First-principles data

r²SCAN+rVV10 predicts that a surface Cu atom (bonded to 9 Cu, and to Cl of the adsorbate; 0.1 Å above the adsorbate-free surface's top heavy atom; one of 6 alike) beside reacted GaCl3 (split into ClGa (on Cu) and 2 × Cl (on Cu)) on bare Cu(111) (coverage 1.14 per nm²) (remark: other products may be lower) has a minimum bond distance r_min(Cu–Cu) of 2.46 Å, a longest Cu-Cu bond distance of 2.59 Å and a Cu–Cl(ads) bond length of 2.39 Å.